We ran HSE06 on F incorporated on the O sublattice next to C incorporated on the Si sublattice in alpha-quartz silica (M_tot = 0 μ_B at q = +1, M_tot = 1 μ_B at q = 0, metastable state at q = 0) (remark: such values missed their lab check) and found that its emission FWHM at 0 K for hole capture in charge state 0 is 0.92 eV.
We ran DD-r2SCAN on an oxygen divacancy in HZO (HfZrO4) (space group Pc) (two O sites: 2 Hf + 2 Zr at d̄ = 2.19 Å, and 2 Hf + 2 Zr at d̄ = 2.19 Å, M = 0 μB (q = 0), 1 μB (q = -1), metastable at q = 0) (remark: one charge is never the lowest (negative U); the host also self-traps holes; such values missed their lab check) and found that its emission FWHM at 0 K for hole capture in charge state -1 is 0.46 eV.
When Nb incorporated on the Ga sublattice in β-gallium oxide (space group C2/m) (Ga site type: 6 × O at mean 2.00 Å, spin polarization 0 μB at q = +2 and 1 μB at q = +1) is calculated with HISS (remark: the host also self-traps holes; such values missed their lab check), the emission FWHM at 0 K for hole capture in charge state +1 is 0.58 eV.
We ran DD-r2SCAN on Tc on Mg's site in MgO (space group Fm-3m) (net spin 2 μB at charge +3 and 3 μB at charge +2) (remark: such values missed their lab check) and found that its emission linewidth at 0 K for electron capture by the +3 charge state is 0.76 eV.
We ran HSE06 on Ga on Si's site next to In on Si's site in diamond cubic Si (space group Fd-3m) (net spin 0 μB at charge 0 and 1 μB at charge -1) (remark: such values missed their lab check) and found that its emission linewidth at 0 K for electron capture by the 0 charge state is 0.15 eV and its emission FWHM at 0 K for hole capture in charge state -1 is 0.13 eV.
When Hg incorporated on the Ge sublattice in rutile germanium dioxide (space group P42/mnm) (spin state with total moment 1 μB for defect charge +1 and 2 μB for defect charge 0) is calculated with HISS (remark: such values missed their lab check), the emission linewidth at 0 K for electron capture by the +1 charge state is 0.70 eV.
When C incorporated on the O sublattice in m-zirconia (at the O site with 4 Zr neighbors (average distance 2.21 Å), spin moment 1 μB in the +1 charge state and 0 μB in the 0 charge state, with the +1 charge state in a metastable structure) is calculated with HISS (remark: one charge is never the lowest (negative U); such values missed their lab check), the emission linewidth at 0 K for electron capture by the +1 charge state is 0.55 eV.
We ran r2SCAN on Ti incorporated on the Ga sublattice in zinc-blende gallium antimonide (space group F-43m) (spin state with total moment 1 μB for defect charge 0 and 2 μB for defect charge -1) (remark: such values missed their lab check) and found that its emission FWHM at 0 K for hole capture in charge state -1 is 0.06 eV.
When Y incorporated on the Si sublattice in 4H-silicon carbide (Si(k) site, total magnetization 0 μ_B (q = +1) and 1 μ_B (q = 0)) is calculated with r2SCAN (remark: the spin is unsure; may be a broken-symmetry spin state; one charge would lose its carrier to a band; such values missed their lab check), the emission linewidth at 0 K for electron capture by the +1 charge state is 0.28 eV.
When Nb on Hf's site next to Si on Hf's site in monoclinic HfO2 (space group P21/c) (net spin 1 μB at charge 0 and 2 μB at charge -1, in a metastable form at charge 0) is calculated with HISS (remark: such values missed their lab check), the emission linewidth at 0 K for electron capture by the 0 charge state is 0.57 eV.
We ran HISS on W incorporated on the Ti sublattice in rutile (titanium dioxide) (spin state with total moment 1 μB for defect charge +1 and 2 μB for defect charge 0) (remark: depends on the cell's size; the host also self-traps holes; such values missed their lab check) and found that its emission FWHM at 0 K for hole capture in charge state 0 is 0.62 eV.
We ran DD-r2SCAN on the N vacancy next to S incorporated on the N sublattice in wurtzite gallium nitride (space group P63mc) (spin state with total moment 1 μB for defect charge +1 and 0 μB for defect charge 0) (remark: such values missed their lab check) and found that its emission FWHM at 0 K for hole capture in charge state 0 is 0.40 eV.
When C incorporated on the Si sublattice next to C incorporated on the Si sublattice in beta-silicon nitride (space group P63/m) (M_tot = 1 μ_B at q = +1, M_tot = 0 μ_B at q = 0, metastable state at q = 0) is calculated with HISS (remark: the pair isn't bound at some charges; such values missed their lab check), the emission linewidth at 0 K for electron capture by the +1 charge state is 0.74 eV and the emission FWHM at 0 K for hole capture in charge state 0 is 0.75 eV.
We ran DD-r2SCAN on Zn on Y's site in cubic Y2O3 (space group Ia-3) (on the Y site with 6 O neighbours at a mean 2.28 Å, net spin 1 μB at charge 0 and 0 μB at charge -1) (remark: the same atoms are lower as another defect; such values missed their lab check) and found that its emission linewidth at 0 K for electron capture by the 0 charge state is 0.56 eV.
We ran DD-r2SCAN on a substitutional Ti atom in carbon (C) (space group Fd-3m) (spin state with total moment 1 μB for defect charge +1 and 0 μB for defect charge 0) (remark: such values missed their lab check) and found that its emission linewidth at 0 K for electron capture by the +1 charge state is 0.34 eV.
We ran DD-r2SCAN on Mn on Al's site in rhombohedral LaAlO3 (space group R-3c) (net spin 3 μB at charge +1 and 4 μB at charge 0) (remark: such values missed their lab check) and found that its emission FWHM at 0 K for hole capture in charge state 0 is 0.59 eV.
We ran HSE06 on Fe incorporated on the Ga sublattice in CuAu-I ordered InGaAs2 (spin state with total moment 5 μB for defect charge 0 and 4 μB for defect charge -1) (remark: such values missed their lab check) and found that its emission linewidth at 0 K for electron capture by the 0 charge state is 0.10 eV.
When the N vacancy next to Ga incorporated on the Al sublattice in wurtzite aluminum nitride (spin state with total moment 1 μB for defect charge +2 and 0 μB for defect charge +1) is calculated with DD-r2SCAN (remark: such values missed their lab check), the emission linewidth at 0 K for electron capture by the +2 charge state is 0.53 eV.
We ran HISS on an In-on-P antisite defect in zinc-blende indium phosphide (spin state with total moment 2 μB for defect charge +2 and 3 μB for defect charge +1) (remark: the spin is unsure; such values missed their lab check) and found that its emission linewidth at 0 K for electron capture by the +2 charge state is 0.22 eV.
When Cr incorporated on the Ti sublattice in tetragonal strontium titanate (spin state with total moment 0 μB for defect charge +2 and 1 μB for defect charge +1) is calculated with r2SCAN (remark: the same atoms are lower as another defect; depends on the cell's size; may include a distortion of the host itself; such values missed their lab check), the emission linewidth at 0 K for electron capture by the +2 charge state is 0.50 eV.
When Nb on Ga's site in zinc-blende GaAs (space group F-43m) (net spin 1 μB at charge +1 and 2 μB at charge 0) is calculated with r2SCAN (remark: such values missed their lab check), the emission linewidth at 0 K for electron capture by the +1 charge state is 0.11 eV.
We ran r2SCAN on N incorporated on the O sublattice next to Li incorporated on the Zn sublattice in IGZO (InGaZnO4) (space group P2/m) (ordered cations, at the O site with nearest neighbours 2 Ga + 2 Zn (d_avg = 2.03 Å), spin moment 1 μB in the -1 charge state and 0 μB in the -2 charge state) (remark: the pair isn't bound at some charges; one charge would lose its carrier to a band; such values missed their lab check) and found that its emission FWHM at 0 K for hole capture in charge state -2 is 0.42 eV.
We ran DD-r2SCAN on a H interstitial defect next to Si incorporated on the Al sublattice in α-alumina (spin state with total moment 0 μB for defect charge 0 and 1 μB for defect charge -1) (remark: such values missed their lab check) and found that its emission FWHM at 0 K for hole capture in charge state -1 is 0.88 eV.
When a vacancy of Ge next to a vacancy of Ge in zinc-blende SiGe (space group F-43m) (an ordered alloy, net spin 0 μB at charge 0 and 1 μB at charge -1) is calculated with DD-r2SCAN (remark: the same atoms are lower as another defect; the spin is unsure; may be a broken-symmetry spin state; such values missed their lab check), the emission linewidth at 0 K for electron capture by the 0 charge state is 0.12 eV and the emission FWHM at 0 K for hole capture in charge state -1 is 0.09 eV.